First-principles data

Formula, System, Theory, Remark, Result
β-Si3N4(0001) surface with 6.0 Si-H and 6.0 NH groups per nm², "etch step (*N)2(*NH)SiH + HF(g) + H2O(g) → (*N)(*NH)SiHF + *NH + H2O(g) (HF breaking the Si-N back bond (to *N), with H2O as the proton's relay), 1.50 nm² surface cell", r2SCAN+rVV10, this method missed its lab check on barriers; a better way to the gas may need less, "overall barrier (largest rise from any state to a later one, desorption included) 0.96 eV"
MgF2(110) facet, "ligand transfer F* + BCl3 → Cl* + BFCl2, which hands Cl to a top Mg atom (originally bonded to 5 F; already with 1 Cl in place of as many F), 1.58 nm² surface cell", rev-vdW-DF2//r2SCAN+rVV10, r2SCAN+rVV10 missed its lab check on barriers; a lower path may exist; the product has a lower form, "overall barrier (largest rise from any state to a later one, desorption included) 1.31 eV"
"Ge(111), with one H on each top Ge atom", "etch step (*Ge)SiH2(OH) + H(g) → *Ge• + SiH3(OH)(g) (H• breaking the last Si-Ge back bond, from the Si side), 1.25 nm² cell", rev-vdW-DF2//r2SCAN+rVV10, r2SCAN+rVV10 missed its lab check on barriers; no saddle was found; semilocal DFT tends to lower or remove radicals' barriers, "overall barrier (largest rise from any state to a later one, desorption included) 0.22 eV"
bare RuO2(110), "etch step *OH + *OH → *O + H2O(g) (H2O forming from OH and a neighbouring OH; once the site has reacted with 2 HCl), 1.18 nm² cell", rev-vdW-DF2//r2SCAN+rVV10, not checked against measurements; a better way to the gas may need less; its electronic state is in doubt; r2SCAN+rVV10's magnetism here may be an artefact; the initial surface may have a lower form, "overall barrier (largest rise from any state to a later one, desorption included) 2.79 eV"
inward diffusion of S at the Sc-terminated ScSi(010) surface, "axes c < a < b, 1.7 S atoms/nm², from its most stable site on the surface to that up to 2.15 Å deep", RPBE on rescaled rev-vdW-DF2 geometries, "not checked against measurements; run without spin, though it may be magnetic; a whole plane shifted sideways, so it may depend on the slab's size; a lower route may have been missed; the saddle leads to a state with a displaced host atom", overall barrier (without zero-point energy) 3.88 eV
hydroxylated m-HfO2(001) (7.6 bridging OH nm⁻²), "reaction O-H* + O-SiH(NMe2)2* → (O)2SiH(NMe2)* + HNMe2 (later ligand exchange; following O-H* + SiH(NMe2)3 → O-SiH(NMe2)2* + HNMe2; the grafted Si is bonded to one O of the surface), 1.06 nm² supercell", HSE06-D3(BJ)//r2SCAN+rVV10, "r2SCAN+rVV10 missed its lab check on barriers; a higher saddle may lie on the way; a lower path may exist; the path ends above the lowest product, and the step's own rise may be far lower", "overall barrier (largest rise from any state to a later one, desorption included) 0.99 eV"
OH-covered amorphous Ta2O5 (4.7 nm⁻²), "etch step *Ta + *OH + HCl(g) → *Ta-Cl + H2O(g) (HCl turning OH into H2O), 1.27 nm² surface cell", HSE06-D3(BJ)//r2SCAN+rVV10, "not checked against measurements; a barrierless path may exist; a better way to the gas may need less; a higher saddle may lie on the way; one patch of a glass that a learned potential made; the saddle covers only a later part of the step; the surface is metastable, as it has a lower form", "overall barrier (largest rise from any state to a later one, desorption included) 1.54 eV"
"hydroxylated α-Al2O3(0001), with 15.3 bridging OH per nm²", "reaction O-H* + TiCl4 → O-TiCl3* + HCl (first ligand exchange), 1.37 nm² cell", ωB97M-V//r2SCAN+rVV10, "r2SCAN+rVV10 missed its lab check on barriers; the path ends above the lowest product, and the step's own rise may be far lower", "overall barrier (largest rise from any state to a later one, desorption included) 1.08 eV"
α-cristobalite SiO2(101) with 4.9 single silanols per nm², "reaction O-SiH2(NEt2)* + OH → O-SiH2(NEtCHMe)* + H2O (hydrogen abstraction by a radical; following O-H* + SiH2(NEt2)2 → O-SiH2(NEt2)* + HNEt2; the grafted Si is bonded to one O of the surface), 1.63 nm² cell", rev-vdW-DF2//r2SCAN+rVV10, not checked against measurements; no saddle was found, "overall barrier (largest rise from any state to a later one, desorption included) 0.24 eV"
B diffusing inward at the Al-terminated γ-TiAl(110) surface, "indices of the four-atom cell, 1.5 B atoms/nm², from its most stable site up to 2.15 Å deep to that 2.15 to 5 Å deep", rev-vdW-DF2, "not checked against measurements; a whole plane shifted sideways, so it may depend on the slab's size", overall barrier (without zero-point energy) 2.19 eV; zero-point correction to the barrier -0.04 eV; rate prefactor (300 °C) 1e+13 s⁻¹
"hydroxylated m-ZrO2(-111), 2.3 terminal OH, 2.3 bridging OH and 2.3 H2O nm⁻²", "etch step *Zr + *OH + HF(g) + NH3(g) → *Zr-F + H2O(g) + NH3(g) (HF turning OH into H2O, with NH3 as the proton's relay), 1.33 nm² surface cell", RPBE//r2SCAN+rVV10, not checked against measurements; a better way to the gas may need less; a higher saddle may lie on the way; the saddle covers only a later part of the step, "overall barrier (largest rise from any state to a later one, desorption included) 0.76 eV"
(100) surface of β-ZrF4, "ligand transfer F* + Hhfac → hfac* + HF, which hands hfac to a top Zr atom (originally bonded to 6 F), 1.54 nm² surface cell", rev-vdW-DF2//r2SCAN+rVV10, r2SCAN+rVV10 missed its lab check on barriers; a more strongly bound state lies off this path, "overall barrier (largest rise from any state to a later one, desorption included) 0.66 eV"
Br-covered Ta(110) (3.3 Br atoms per nm² on the terrace), "etch step *TaBr2 + *Br → TaBr3(g) (the Ta is an adatom, and takes Br from the terrace), 1.23 nm² surface cell", rev-vdW-DF2//r2SCAN+rVV10, not checked against measurements; other bonds change too; the open-shell product is less sure, "overall barrier (largest rise from any state to a later one, desorption included) 5.58 eV"
bare zinc-blende ZnS(110), "etch step *Zn + *SH + HCl(g) → *Zn-Cl + H2S(g) (HCl turning SH into H2S; once the site has reacted with 1 HCl), 1.22 nm² cell", r2SCAN+rVV10, not checked against measurements; a barrierless path may exist; a better way to the gas may need less; a higher saddle may lie on the way, "overall barrier (largest rise from any state to a later one, desorption included) 1.00 eV"
S out-diffusion at the Si/Ti-terminated TiSi(210) surface, "axes b < c < a, 1.0 S atoms/nm², from its most stable site up to 2.15 Å deep to that on the surface", r2SCAN+rVV10 on rescaled rev-vdW-DF2 geometries, "not checked against measurements; metastable, as a structure with a displaced host atom lies over 1 eV lower; the saddle leads to a state with a displaced host atom", overall barrier (without zero-point energy) 0.24 eV
α-AlF3(01-12) (CN = 5 site), "ligand transfer F* + AlCl(CH3)2 → Cl* + AlF(CH3)2, which hands Cl to a top Al atom (originally bonded to 5 F; already with 1 Cl in place of as many F), 1.92 nm² surface cell", RPBE//r2SCAN+rVV10, r2SCAN+rVV10 missed its lab check on barriers; a lower path may exist; a more strongly bound state lies off this path; other bonds change too; the ligand ends on another atom; the products lie above the transition state; the saddle covers only part of the step; the saddle may be that of another motion, "overall barrier (largest rise from any state to a later one, desorption included) 0.89 eV"
(100) crystal face of the δ form of ZnCl2, "ligand transfer Cl* + Hacac → acac* + HCl, which hands acac to a top Zn atom (originally bonded to 4 Cl), 1.82 nm² surface cell", rev-vdW-DF2//r2SCAN+rVV10, r2SCAN+rVV10 missed its lab check on barriers; a lower path may exist; the product has a lower form, "overall barrier (largest rise from any state to a later one, desorption included) 1.52 eV"
H penetration into W(100), "1.2 × 10¹⁴ H atoms/cm², migration from the most favorable site no deeper than 2.15 Å to the most favorable one 2.15–4.3 Å deep", rev-vdW-DF2, this method missed its lab check, overall barrier (without zero-point energy) 0.42 eV; zero-point correction to the barrier -0.04 eV; rate prefactor (300 °C) 9.7e+12 s⁻¹
outward migration of S at the Si-terminated (111) face of C54-phase TiSi2, "Miller indices for a < b < c, sulfur at 1.5 atoms/nm², subsurface-to-surface, from the lowest-energy site 0–2.15 Å deep to the lowest-energy surface site", r2SCAN+rVV10 on rescaled rev-vdW-DF2 geometries, "not checked against measurements; the clean surface is partly reconstructed; a host atom moved far off its site; metastable, as a structure with a displaced host atom lies lower; the saddle leads to a state with a displaced host atom", overall barrier (without zero-point energy) 0.37 eV
I-covered Ru(0001) (1.0 I atoms per nm² on the terrace), "etch step *RuI + *I → RuI2(g) (the Ru is an adatom, and takes I from the terrace), 1.01 nm² surface cell", r2SCAN+rVV10, not checked against measurements; the initial surface has a lower form; the open-shell product is less sure, "overall barrier (largest rise from any state to a later one, desorption included) 6.21 eV"
diffusion of N toward the bulk at the Si/Ti-terminated Ti5Si3(0001) surface, "starting at the energetically preferred surface site and ending at the preferred site in the first 2.15 Å below the surface, 2.1 N atoms/nm²", RPBE on rescaled rev-vdW-DF2 geometries, not checked against measurements, overall barrier (without zero-point energy) 0.59 eV
"OH- and H-passivated Si(100)-2×1 with one of each per dimer, lined up on opposite sides of the dimer row", "reaction O-H* + Zr(NMe2)4 → O-Zr(NMe2)3* + HNMe2 (first ligand exchange), 1.18 nm² supercell", rev-vdW-DF2//r2SCAN+rVV10, r2SCAN+rVV10 missed its lab check on barriers; no saddle was found; other bonds change too; the barrier from the intact adsorbed state is unknown, "overall barrier (largest rise from any state to a later one, desorption included) 1.21 eV"
H-terminated Ge(001)-(2×1), "reaction Cl(g) + H* → HCl(g) (abstraction by a radical) at a surface Sn atom next to Ge, 2.56 nm² surface cell", rev-vdW-DF2//r2SCAN+rVV10, r2SCAN+rVV10 missed its lab check on barriers; no saddle was found, "overall barrier (largest rise from any state to a later one, desorption included) 0.17 eV"
GaF3(01-12) + 1 GaF3 unit, "ligand transfer F* + SiCl2(CH3)2 → Cl* + SiFCl(CH3)2, which hands Cl to the added Ga atom (originally bonded to 6 F), 2.01 nm² surface cell", HSE06-D3(BJ)//r2SCAN+rVV10, "r2SCAN+rVV10 missed its lab check on barriers; a bond has opened before the start, over an unknown barrier; a higher saddle may lie on the way; a more strongly bound state lies off this path; includes a rearrangement after desorption; the barrier may be largely the molecule's release from another site", "overall barrier (largest rise from any state to a later one, desorption included) 1.19 eV"
inward diffusion of N at the Si-terminated hexagonal MoSi2(10-11) surface, "the most weakly bound atom of an adsorbed layer of 9.8 N atoms/nm² (7 per cell), with the others left on the surface, from its most stable site up to 2.15 Å deep to that 2.15 to 4.3 Å deep", BEEF-vdW on rescaled rev-vdW-DF2 geometries, "not checked against measurements; the layer reconstructs the surface, and other reconstructions may be lower; a whole plane shifted sideways, so it may depend on the slab's size", overall barrier (without zero-point energy) 2.70 eV
bare amorphous InGaZnO4, "etch step *In + *OH + HCl(g) → *In-Cl + H2O(g) (HCl turning OH into H2O, with its Cl going to In; once the site has reacted with 1 HCl), 1.16 nm² cell", RPBE//r2SCAN+rVV10, not checked against measurements; a higher saddle may lie on the way; one patch of a glass that a learned potential made; other bonds change too; the path doesn't form the gaseous product; the reference surface relaxed to a lower form, "overall barrier (largest rise from any state to a later one, desorption included) 0.84 eV"
adsorbate-free InAs(110), "etch step *In + *AsH2 + HBr(g) → *In-Br + AsH3(g) (HBr turning AsH2 into AsH3; once the site has reacted with 2 HBr), 1.57 nm² surface cell", HSE06-D3(BJ)//r2SCAN+rVV10, not checked against measurements; a higher saddle may lie on the way; a lower path may exist; includes a rearrangement after desorption; the saddle covers only a later part of the step, "overall barrier (largest rise from any state to a later one, desorption included) 0.57 eV"
otherwise H-covered Si(001)-2×1, "reaction B2H6(g) → BH3* + BH3(g) (dissociative adsorption; one BH3 stays on the Si atom) at the two atoms of one dimer (bare Si and bare Ge), 2.36 nm² cell", rev-vdW-DF2//r2SCAN+rVV10, "r2SCAN+rVV10 missed its lab check on barriers; a lower path may exist; no saddle was found; the path ends above the lowest product, and the step's own rise may be far lower", "overall barrier (largest rise from any state to a later one, desorption included) 1.08 eV"
hydroxylated bixbyite In2O3(111) with 3.4×10¹⁴ cm⁻² bridging OH groups, "reaction O-H* + InEt2(hmds) → O-InEt2* + SiMe3(NHSiMe3) (first ligand exchange; hmds = bis(trimethylsilyl)amido), 1.78 nm² surface cell", r2SCAN+rVV10, "this method missed its lab check on barriers; the path ends above the lowest product, and the step's own rise may be far lower", "overall barrier (largest rise from any state to a later one, desorption included) 1.89 eV"
"hydroxylated wurtzite ZnO(0001), with 5.6 bridging OH per nm²", "reaction O-H* + SnBr4 → O-SnBr3* + HBr (first ligand exchange), 1.08 nm² cell", RPBE//r2SCAN+rVV10, "r2SCAN+rVV10 missed its lab check on barriers; a higher saddle may lie on the way; the path ends above the lowest product, and the step's own rise may be far lower; the polar slab has an unscreened field; the saddle covers only a later part of the step; the saddle may be that of another motion", "overall barrier (largest rise from any state to a later one, desorption included) 2.17 eV"
LiF(100) facet, "ligand transfer F* + SiCl2(CH3)2 → Cl* + SiFCl(CH3)2, which hands Cl to a top Li atom (originally bonded to 5 F), 1.18 nm² surface cell", r2SCAN+rVV10, this method missed its lab check on barriers; a lower path may exist; the product has a lower form, "overall barrier (largest rise from any state to a later one, desorption included) 1.91 eV"
outward diffusion of C at the Si-terminated MnP-type RhSi(011) surface, "b < a < c, C coverage 1.3 nm⁻², from the lowest-energy site at 2.15–4.3 Å depth to that at ≤ 2.15 Å", RPBE on rescaled rev-vdW-DF2 geometries, "not checked against measurements; a whole plane shifted sideways, so it may depend on the slab's size", overall barrier (without zero-point energy) 1.11 eV